rev-vdW-DF2 run on clean (100) face of silicon with p(2×2)-ordered buckled dimers, band of the umbrella of CH3 bonded to Si (3 modes per cell) at the reacting site after the step SiMe3(NMe2) → SiMe3* + NMe2*, 1.2 nm² cell (remark: the product may have lower forms) finished: intensity-weighted mean harmonic frequency = 1217 cm^-1
r2SCAN+rVV10 run on hydroxylated α-cristobalite SiO₂(101) (single silanols, 4.9 OH/nm²), band of the antisymmetric C-H stretch of CH2 bonded to C and Si (mixed with the antisymmetric C-H stretch of CH2 bonded to two C; one mode per cell) at the reacting site after the step O-H* + Si(nPr)(OMe)3 → O-Si(nPr)(OMe)2* + MeOH, 1.6 nm² cell (remark: such values missed their lab check in r2SCAN+rVV10; the product may have lower forms) finished: harm. freq. = 3038 cm^-1, Morse-corrected vibrational frequency = 2909 cm^-1, harmonic wavenumber ν̃ of the deuterated analogue (D instead of H) = 2247 cm^-1
rev-vdW-DF2 run on clean β-Si₃N₄(0001) surface, band of the rock of CH3 bonded to C (mixed with the rock of CH3 bonded to N; rock of CH2 bonded to C and N; the 2nd highest in wavenumber of 4 such; 3 modes per cell) at the reacting site after the step Hf(NEtMe)4 → Hf(NEtMe)3* + NEtMe*, 1.5 nm² cell (remark: such values missed their lab check in r2SCAN+rVV10; the product may have lower forms) finished: intensity-weighted mean harmonic frequency = 1077 cm^-1
rev-vdW-DF2 run on hydroxylated monoclinic HfO₂(1̄11) with terminal and bridging OH densities of 2.3 and 2.3 nm⁻² respectively, band of the O-H stretch of hydrogen-bonded OH bonded to two Hf (the lower in wavenumber of 2 such; one mode per cell) at the reacting site after the step O-H* + Hf(OMe)4 → O-Hf(OMe)3* + MeOH, 1.3 nm² cell (remark: such values missed their lab check in r2SCAN+rVV10; the product may have lower forms) finished: harm. freq. = 3098 cm^-1